Calculations on Ba<sub>3</sub>Be<sub>4</sub>Si<sub>4</sub>B<sub>4</sub>O<sub>21</sub> (space group Pc) with DFT-HSE06 yield a theoretical least direct gap of 8.03 eV. With r2SCAN+rVV10, we obtain for Ta3Sn (space group Pm-3n) a formation energy of -0.10 eV per atom. With Boltzmann equation in r2SCAN, we obtain for ZnAl<sub>2</sub>SiN<sub>4</sub> (space group Pmc2<sub>1</sub>) a share of the lattice thermal conductivity that is tunnelling between modes at 300 K by the Boltzmann equation in r2SCAN of 0.75 %, a ratio of the best direction's lattice thermal conductivity to the worst's at 300 K by the Boltzmann equation in r2SCAN of 1.13, a lattice thermal conductivity in its worst direction at 300 K by the Boltzmann equation in r2SCAN of 51.62 W/(m K), a mean width of the phonons, as a share of their frequency, at 300 K by the Boltzmann equation in r2SCAN of 0.44 %, a mean lattice thermal conductivity at 300 K by the Boltzmann equation in r2SCAN of 54.94 W/(m K) and a mean lattice thermal conductivity in r2SCAN at 300 K in grains of 20 nm of 6.5 W/(m K). Calculations on Zr<sub>5</sub>AlGe<sub>2</sub>N (space group Cmcm) with DFT-r2SCAN yield a density of 6.67 g/cm³, an energy above competing phases of 25 meV/atom, a cohesive energy of 6.01 eV/atom and a states at Fermi level of 0.65 per eV per atom. With DFT-r2SCAN, we obtain for Bi<sub>2</sub>Sb<sub>2</sub>C<sub>3</sub>H<sub>6</sub>Te<sub>5</sub>Cl<sub>2</sub> (space group P1) a volume of 23.6 Å³ per atom. With r2SCAN+U, we obtain for WO2 (space group P42/mnm) a theoretical band gap of 0.00 eV. Calculations on HfB2O5 (space group P21/c) (temperature: 300) with DFT-HSE06 yield a lattice thermal conductivity along c at 300 K by the Boltzmann equation in HSE06 of 13.39 W/(m K). Calculations on Si<sub>2</sub>Te<sub>3</sub> (space group P6<sub>1</sub>22) with r2SCAN+rVV10 yield a free path beyond which half of the heat is carried at 300 K by the Boltzmann equation in r2SCAN of 12.0 nm and a share of the heat-carrying phonons' scattering that is by four-phonon collisions at 300 K by the Boltzmann equation in r2SCAN of 18.3 %. Calculations on Tb<sub>4</sub>Ga<sub>2</sub>O<sub>9</sub> (space group P2<sub>1</sub>/c) with DFT-r2SCAN yield a lattice thermal conductivity along a at 300 K by the Boltzmann equation in r2SCAN of 2.67 W/(m K), a lattice thermal conductivity along b at 300 K by the Boltzmann equation in r2SCAN of 2.41 W/(m K), a lattice thermal conductivity along c at 300 K by the Boltzmann equation in r2SCAN of 2.08 W/(m K), a free path beyond which half of the heat is carried at 300 K by the Boltzmann equation in r2SCAN of 52.2 nm, a mean lattice thermal conductivity with one isotope of each element at 300 K by the Boltzmann equation in r2SCAN of 2.39 W/(m K) and a share of the heat-carrying phonons' scattering that is by four-phonon collisions at 300 K by the Boltzmann equation in r2SCAN of 10.0 %. With DFT-r2SCAN, we obtain for Ag<sub>3</sub>CuZnBeSi<sub>2</sub>Se<sub>7</sub>S (space group P1) a theoretical band gap of 1.58 eV. Calculations on BaLa<sub>2</sub>ZnTeS<sub>4</sub> (space group I4/mcm) with DFT-r2SCAN yield a theoretical band gap of 1.27 eV. Calculations on Ag2InAlTe4 (space group I-4) with r2SCAN+rVV10 yield a volume of 31.8 Å³ per atom. Calculations on ilmenite-type ZnGeO3 (space group R-3) with DFT-r2SCAN yield a volume of 9.9 Å³ per atom. Calculations on AgCuInGaTe<sub>4</sub> (space group I-4) with Boltzmann equation in r2SCAN+rVV10 yield a share of the lattice thermal conductivity that is tunnelling between modes at 300 K by the Boltzmann equation in r2SCAN of 2.34 %, a ratio of the best direction's lattice thermal conductivity to the worst's at 300 K by the Boltzmann equation in r2SCAN of 1.09, a lattice thermal conductivity in its worst direction at 300 K by the Boltzmann equation in r2SCAN of 3.35 W/(m K), a mean width of the phonons, as a share of their frequency, at 300 K by the Boltzmann equation in r2SCAN of 1.98 % and a mean lattice thermal conductivity at 300 K by the Boltzmann equation in r2SCAN of 3.56 W/(m K). With r2SCAN+rVV10, we obtain for KCuThS<sub>3</sub> (space group Cmcm) a shear modulus of 20 GPa and a Young's modulus of 51 GPa. With DFT-r2SCAN, we obtain for NaScTi2O6 (space group R-3) a density of 3.27 g/cm³, an energy above competing phases of 54 meV/atom and a cohesive energy of 6.38 eV/atom.